Simulation summary

With HSE06 hybrid DFT, we obtain for TiSi2O6 (space group Pbca, No. 61) a calculated Eg (direct) of 5.97 eV and a calculated band gap including spin-orbit coupling of 5.96 eV.